ωB97M-V/SMD//B3LYP-D4 with no outer waters predicts that [VO(H₂PO₄)(H₂O)₄]+ in aqueous media (distorted octahedral, doublet, ligand bound by 1 phosphoryl O, protonated at phosphoryl O ×2; ligand, in any protonation state: phosphate) has a WBO for the V–phosphoryl O bond of the ligand of 0.48, a Wiberg bond index (WBI) of the V–oxo bond of 2.14, a smallest WBI between V and a coordinated water molecule of 0.14 and a largest V–water Wiberg bond order of 0.36.